fluorinated bixbyite In₂O₃(111) at a bridging F coverage of 3.4 nm⁻², etch step *InF + HCl(g) → *InF-Cl + H (on 1 O) (HCl splitting its H-Cl bond), at a site with one In that starts bonded to O at 2.15, O at 2.16, O at 2.20, O at 2.25, O at 2.27 and F at 2.28 Å, 1.78 nm² cell by r²SCAN+rVV10 (remark: other bonds change too; the product isn't quite the equation's) => vibrational zero-point correction to the product energy with respect to the infinitely separated reactants 0.15 eV
otherwise clean Si(001)-2×1 with in-plane strain ε∥ = +1.5%, reaction GeH3* → GeH2* + H* (decomposition of an adsorbed fragment; the group's H moves to a surface Si atom that is three or more bonds from its site, and its Ge atom bonds to a surface Si atom that is two bonds from its site) at the two atoms of one dimer (Si-GeH3 and Si-H), cell cross-section 2.44 nm² parallel to the surface by r²SCAN+rVV10 => zero-point energy correction to the reaction energy 0.02 eV
low-cristobalite SiO₂(101) with 4.9 single silanol groups per square nanometre, reaction O-Hf(OEt)3* → O-HfH(OEt)2* + MeCH=O (β-hydride elimination; following O-H* + Hf(OEt)4 → O-Hf(OEt)3* + EtOH; the grafted Hf is bonded to one O and one OH of the surface), cell cross-section 1.63 nm² parallel to the surface by r²SCAN+rVV10 => zero-point vibrational contribution to the energy of reaction to the separated products -0.22 eV
bare MgO(100), etch step *OH + *OH → *O + H2O(g) (H2O forming from OH and a neighbouring OH; once the site has reacted with 2 HBr), 1.41 nm² cell by r²SCAN+rVV10 (remark: the initial surface may have a lower form) => zero-point correction to the reaction energy (to the separated products) -0.07 eV
otherwise hydrogen-covered 4H-SiC(000-1), reaction SiHCl(g) → SiHCl* (addition to dangling bonds; the Si atom bridges the two sites) at two neighbouring top atoms (bare C and bare C), cell cross-section 0.98 nm² parallel to the surface by r²SCAN+rVV10 => ΔE_ZPE of the product state, referenced to the separated reactants 0.13 eV
bare β-Si3N4(0001), etch step HF(g) → F (on 1 Si) + H (on 1 N) (HF splitting its H-F bond, starting over Si and N), 1.50 nm² cell by r²SCAN+rVV10 (remark: the surface is metastable, as it has a lower form) => zero-point contribution to the reaction energy, referenced to the separated reactants and taken to the product 0.14 eV
W(110) with 3.5 Cl per nm² on its terrace, etch step *WCl3 + *Cl → WCl4(g) (the W is an adatom, and takes Cl from the terrace), 1.13 nm² cell by r²SCAN+rVV10 (remark: the open-shell product is less sure) => ΔZPE for the step to the separated products -0.05 eV
H-covered Si₀.₅Ge₀.₅(100) surface (2×1, 1 H on each dimer atom), etch step (*Ge)(*Si)SiH2 + H(g) → (*Ge)SiH3 + *Si• (H• breaking the Si-Si back bond; once the site has reacted with 1 H2), at a site with one Si that starts bonded to H at 1.49, H at 1.49, Si at 2.35 and Ge at 2.39 Å, whose 2.35 Å bond breaks, 1.22 nm² cell by r²SCAN+rVV10 (remark: one random arrangement of the alloy) => vibrational zero-point correction to the product energy with respect to the infinitely separated reactants 0.19 eV